La2 Ni3 Zn5 [P-4m2], neutral V<sub>Ni</sub> defect (4-fold site), 30-atom supercell, referenced to the pure elements | HSE06 (remark: doubtful: it includes the strain energy of another functional's geometry) | E<sub>form</sub> 0.64 eV
(001) Au8 Ga2 Sc1 surface [C2/m], 6.5 Å thick film | r2SCAN | workfunction 4.45 eV
La2RhAs2 [P63/mmc], (11-20) surface, 8.5 Å film | HSE06 (remark: doubtful: it includes the strain energy of another functional's geometry) | surface energy 1.16 J m⁻²
(100) Cu2 S1 Se2 Si1 surface [Cmc2<sub>1</sub>], 5.7 Å thick film | HSE06 | surface energy 0.14 J m⁻²
Be1 Cu2 Si1 Te4 [I-42m] | r2SCAN | formation enthalpy -0.18 eV atom⁻¹
C3 Hf4 N1 [P4/mmm] | HSE06 | theoretical energy gap 0.00 eV
Ga4 In2 P3 Sb3 [P3m1] | PBEsol | bulk modulus B<sub>0</sub> 58 GPa
Cu8SiGe [P4/m] | PBEsol | DOS within ~0.4 eV of E<sub>F</sub> 0.263 states/eV per atom | highest Γ-point phonon frequency of the simulation cell 283.3 1/cm | enthalpy of mixing ΔH<sub>mix</sub> from the C2/m end members Cu<sub>4</sub>Ge and Cu<sub>4</sub>Si 0.859 meV atom⁻¹
IrRh2NiAl4 [R-3m], neutral Ni-on-Ir antisite, 32-atom cell | r2SCAN | average nearest-neighbor outward relaxation at the defect site -0.031 angstrom | maximum displacement of a host atom from its unrelaxed position 0.031 angstrom
(100) In1 Ru3 Sc2 surface [Cmmm], 4.4 Å thick film | PBEsol | workfunction 3.91 eV
Ag1 Li5 O4 [C2/m] | PBEsol | threshold energy for strong absorption (10 per micrometer) 2.089 eV | spectral reflectance at 589 nm 28.38 % | real part of the complex refractive index at 589 nm 3.187 | extinction coefficient k at 589 nm 0.517 | real part of the complex refractive index at 193 nm 1.425 | extinction coefficient k at 193 nm 0.712
Cd2 S1 Se2 Zn1 [Pm], neutral V<sub>Cd</sub> defect (site 1 of 4), supercell size: 48 atoms | r2SCAN (remark: doubtful: the moment doesn't fit the electron count, so bands are partly filled on this k-mesh) | theoretical maximum bandgap in the neighbourhood of the Fermi energy 1.188 eV | theoretical gap between the highest occupied and lowest unoccupied levels 0.000 eV
Fe7 Mn1 [I4/mmm] | vdW-DF2 | net magnetization 1.99 μB/atom
Cd3 Te4 Zn1 [I-42m] | vdW-DF-cx | mean atomic volume 33.4 Å³/atom
In2 P1 Sb1 [P3m1], neutral V<sub>In</sub> defect (site 5 of 6), 36-atom supercell, referenced to the pure elements | PET-OMat-S+D3(BJ) (machine-learned potential) | E<sub>form</sub> 1.12 eV
palmierite-type barium orthovanadate, Na<sub>Ba</sub> defect (6-fold site), 1/6 substitution | r2SCAN | net spin magnetic moment per cell 1 μB | largest atomic spin magnetic moment 0.257 μB